Computed values

Calculations on WC-type niobium(III) nitride (at 5 GPa) with LDA yield a mean density of states in a window of roughly ±0.2 eV centred on E$_F$ of 0.123 states/eV per atom. With revPBE, we obtain for Al$_2$W [Fm$\bar{3}$m] (keeping the TaAl$_2$ lattice) (remark: doubtful) a mean density of states in a window of roughly ±0.2 eV centred on E$_F$ of 1.247 states/eV per atom.